Crystal	Space group	System	Method	Volume [Å^3/atom]
Sc2GeSiO7	Cm	+3% biaxial strain in the (001) plane	MACE-MPA-0+D3(BJ) (machine-learned potential)	12.5